First-principles data

## ErMgAg (P-62m)
r2SCAN results
mean atoms-in-molecules (AIM) charge on Er: 1.42 e
mean atoms-in-molecules (AIM) charge on Mg: 1.29 e
mean atoms-in-molecules (AIM) charge on Ag: -2.71 e

## AgCa2Ge4Ir3 (P-4m2, #115)
r2SCAN results
mean atoms-in-molecules (AIM) charge on Ca: 1.45 e
mean atoms-in-molecules (AIM) charge on Ir: -1.20 e
mean atoms-in-molecules (AIM) charge on Ag: -0.19 e
mean atoms-in-molecules (AIM) charge on Ge: 0.22 e

## Na2Ni2NpTe4 (C2/m, #12)
r2SCAN+rVV10 results
mean atoms-in-molecules (AIM) charge on Na: 0.86 e
mean atoms-in-molecules (AIM) charge on Ni: 0.15 e
mean atoms-in-molecules (AIM) charge on Np: 1.58 e
mean atoms-in-molecules (AIM) charge on Te: -0.90 e

## AsO5P (C2/c, #15)
r2SCAN results
mean atoms-in-molecules (AIM) charge on As: 3.02 e
mean atoms-in-molecules (AIM) charge on P: 3.91 e
mean atoms-in-molecules (AIM) charge on O: -1.39 e

## HfIr2Sb2Ti (Pm, #6)
r2SCAN results
mean atoms-in-molecules (AIM) charge on Hf: 1.76 e
mean atoms-in-molecules (AIM) charge on Ti: 1.52 e
mean atoms-in-molecules (AIM) charge on Ir: -1.73 e
mean atoms-in-molecules (AIM) charge on Sb: 0.09 e

## PaPmS6Sr2 (P2_1/c, #14)
r2SCAN+rVV10 results
mean atoms-in-molecules (AIM) charge on Sr: 1.57 e
mean atoms-in-molecules (AIM) charge on Pm: 1.96 e
mean atoms-in-molecules (AIM) charge on Pa: 2.37 e
mean atoms-in-molecules (AIM) charge on S: -1.24 e

## Pd2ScSi3 (C2/m, #12)
r2SCAN results
mean atoms-in-molecules (AIM) charge on Sc: 1.64 e
mean atoms-in-molecules (AIM) charge on Pd: -1.20 e
mean atoms-in-molecules (AIM) charge on Si: 0.25 e

## InSbSe (Pm, #6)
r2SCAN+rVV10 results
mean atoms-in-molecules (AIM) charge on In: 0.84 e
mean atoms-in-molecules (AIM) charge on Sb: -0.04 e
mean atoms-in-molecules (AIM) charge on Se: -0.79 e

## InNaP2S6 (Fdd2, #43)
r2SCAN+rVV10 results
mean atoms-in-molecules (AIM) charge on Na: 0.87 e
mean atoms-in-molecules (AIM) charge on In: 1.46 e
mean atoms-in-molecules (AIM) charge on P: 1.31 e
mean atoms-in-molecules (AIM) charge on S: -0.82 e

## PdYZn (P-62m, #189)
r2SCAN results
mean atoms-in-molecules (AIM) charge on Y: 1.68 e
mean atoms-in-molecules (AIM) charge on Pd: -1.46 e
mean atoms-in-molecules (AIM) charge on Zn: -0.22 e

## SeTeV (C2/m, #12)
r2SCAN+rVV10 results
mean atoms-in-molecules (AIM) charge on V: 1.26 e
mean atoms-in-molecules (AIM) charge on Te: -0.46 e
mean atoms-in-molecules (AIM) charge on Se: -0.79 e

## GaF3 (Pnma)
r2SCAN results
mean atoms-in-molecules (AIM) charge on Ga: 2.25 e
mean atoms-in-molecules (AIM) charge on F: -0.75 e

## Ru2Zn6Ga (C2/m)
r2SCAN results
mean atoms-in-molecules (AIM) charge on Ru: -0.58 e
mean atoms-in-molecules (AIM) charge on Zn: 0.14 e
mean atoms-in-molecules (AIM) charge on Ga: 0.33 e

## C2H6KN4O4P (Fdd2, #43)
r2SCAN+rVV10 results
mean atoms-in-molecules (AIM) charge on K: 0.90 e
mean atoms-in-molecules (AIM) charge on C: 2.01 e
mean atoms-in-molecules (AIM) charge on P: 3.77 e
mean atoms-in-molecules (AIM) charge on O: -1.42 e
mean atoms-in-molecules (AIM) charge on N: -1.49 e
mean atoms-in-molecules (AIM) charge on H: 0.49 e

## BaTeO3 (Pnma)
r2SCAN results
mean atoms-in-molecules (AIM) charge on Ba: 1.66 e
mean atoms-in-molecules (AIM) charge on Te: 2.23 e
mean atoms-in-molecules (AIM) charge on O: -1.30 e

## CrMo5Si2 (P-4m2, #115)
r2SCAN results
mean atoms-in-molecules (AIM) charge on Mo: 0.16 e
mean atoms-in-molecules (AIM) charge on Cr: 0.50 e
mean atoms-in-molecules (AIM) charge on Si: -0.65 e

## Rb2AsBr5 (I4mm)
r2SCAN+rVV10 results
mean atoms-in-molecules (AIM) charge on Rb: 0.86 e
mean atoms-in-molecules (AIM) charge on As: 1.02 e
mean atoms-in-molecules (AIM) charge on Br: -0.55 e

## HfBe (Cmcm)
r2SCAN results
mean atoms-in-molecules (AIM) charge on Hf: 0.97 e

## NbNiRb2S4 (Fddd, #70)
r2SCAN+rVV10 results
mean atoms-in-molecules (AIM) charge on Rb: 0.83 e
mean atoms-in-molecules (AIM) charge on Ni: 0.51 e
mean atoms-in-molecules (AIM) charge on Nb: 1.79 e
mean atoms-in-molecules (AIM) charge on S: -0.99 e

## CsCaNpCl6 (P-31c)
r2SCAN+U results
mean atoms-in-molecules (AIM) charge on Cs: 0.91 e
mean atoms-in-molecules (AIM) charge on Ca: 1.60 e
mean atoms-in-molecules (AIM) charge on Np: 2.12 e
mean atoms-in-molecules (AIM) charge on Cl: -0.77 e

## K5EuTaP4 (Cc)
r2SCAN+rVV10 results
mean atoms-in-molecules (AIM) charge on K: 0.75 e
mean atoms-in-molecules (AIM) charge on Eu: 1.38 e
mean atoms-in-molecules (AIM) charge on Ta: 1.53 e
mean atoms-in-molecules (AIM) charge on P: -1.66 e

## Fe2LaSi4Y (Pm, #6)
r2SCAN results
mean atoms-in-molecules (AIM) charge on La: 1.41 e
mean atoms-in-molecules (AIM) charge on Y: 1.67 e
mean atoms-in-molecules (AIM) charge on Fe: -0.43 e
mean atoms-in-molecules (AIM) charge on Si: -0.56 e

## Ba3Ga4Zn (Pmmn, #59)
r2SCAN results
mean atoms-in-molecules (AIM) charge on Ba: 1.17 e
mean atoms-in-molecules (AIM) charge on Zn: -0.39 e
mean atoms-in-molecules (AIM) charge on Ga: -0.78 e

## Ag4CaLa (F-43m, #216)
r2SCAN results
mean atoms-in-molecules (AIM) charge on Ca: 1.35 e
mean atoms-in-molecules (AIM) charge on La: 1.31 e
mean atoms-in-molecules (AIM) charge on Ag: -0.66 e

## Pd3Pt3Rh2 (Pmmm, #47)
r2SCAN results
mean atoms-in-molecules (AIM) charge on Rh: 0.20 e
mean atoms-in-molecules (AIM) charge on Pd: 0.07 e
mean atoms-in-molecules (AIM) charge on Pt: -0.20 e

## Ta3Al2Si4 (C2)
r2SCAN results
mean atoms-in-molecules (AIM) charge on Ta: 0.48 e
mean atoms-in-molecules (AIM) charge on Al: 1.13 e
mean atoms-in-molecules (AIM) charge on Si: -0.93 e

## GeSr4Te5 (I4, #79)
r2SCAN+rVV10 results
mean atoms-in-molecules (AIM) charge on Sr: 1.47 e
mean atoms-in-molecules (AIM) charge on Ge: 0.55 e
mean atoms-in-molecules (AIM) charge on Te: -1.29 e

## CoIn4Sr (Pmma, #51)
r2SCAN results
mean atoms-in-molecules (AIM) charge on Sr: 1.33 e
mean atoms-in-molecules (AIM) charge on Co: -0.55 e
mean atoms-in-molecules (AIM) charge on In: -0.20 e

## BrCu3F4 (P-1, #2)
r2SCAN+U results
mean atoms-in-molecules (AIM) charge on Cu: 1.14 e
mean atoms-in-molecules (AIM) charge on Br: -0.46 e
mean atoms-in-molecules (AIM) charge on F: -0.74 e

## Ca2Ge4PdZn3 (P-4m2, #115)
r2SCAN results
mean atoms-in-molecules (AIM) charge on Ca: 1.42 e
mean atoms-in-molecules (AIM) charge on Pd: -0.68 e
mean atoms-in-molecules (AIM) charge on Zn: 0.01 e
mean atoms-in-molecules (AIM) charge on Ge: -0.55 e

## SiO2 (Cm)
r2SCAN results
mean atoms-in-molecules (AIM) charge on Si: 3.37 e
mean atoms-in-molecules (AIM) charge on O: -1.68 e

## NaCl-type lanthanum monosulphide
r2SCAN+rVV10 results
mean atoms-in-molecules (AIM) charge on La: 1.58 e
mean atoms-in-molecules (AIM) charge on S: -1.58 e